DFT results

| formula | symmetry | case | method | result |
|---|---|---|---|---|
| molybdenum technetium boride Mo₂TcB₂ | P4/mbm | (111) slab | DFT (r2SCAN) | specific surface energy 3.00 J/m² |
| lanthanum bismuth scandium oxide LaBi₂ScO₆ | P2₁ | - | r2SCAN+rVV10 | formation enthalpy -2.58 eV/atom |